First-principles data

crystal & symmetry & method & enthalpy of formation [eV per atom] & measured \\
\hline
orthorhombic YBO3 & Pnma, orthorhombic & DFT (PBE) & -3.05 & - \\
tetragonal TlAuBr2 & I4/mcm, tetragonal & r2SCAN+rVV10 & -0.51 & - \\
tetragonal ZnBeSe2 & I-42d, tetragonal & r2SCAN meta-GGA & -0.88 & - \\
molybdomenite (PbSeO3) & - & r2SCAN meta-GGA & -1.12 & formation enthalpy -127.3 kcal/mol, or -1.104 eV/atom (298 K) \\
Heusler Ni2NbGa & - & DFT (PBE) & -0.35 & - \\
SrSiF6 & R-3m & HSE06 hybrid DFT & -3.67 & - \\
tetragonal Ti4MoBeTe2 & I4/mcm, tetragonal & r2SCAN meta-GGA & -0.33 & - \\
hexagonal ThNi2 & P6/mmm, hexagonal & r2SCAN meta-GGA & -0.37 & - \\